First-principles data

Compound; Symmetry; System; Functional; Mean density of states in a window of roughly ±0.4 eV centred on EF [states/eV per atom]
ZnMg5; Pmmm; Cd on the Zn site, 1 in 12; GGA-PBEsol; 0.392